crystal	space group	system	theory	remark	Ba–Te nearest-neighbour bond length for charge +1 [angstrom]	displacement of Ba from the lattice site in charge state +1 [angstrom]	Ba–Te nearest-neighbour bond length for charge 0 [angstrom]	displacement of Ba from the lattice site in charge state 0 [angstrom]
Mg3CdTe4	P-43m	Ba at the Mg position, ordered alloy	DD-RSH-CAM	this charge state isn't settled	3.27	0.51	3.26	0.07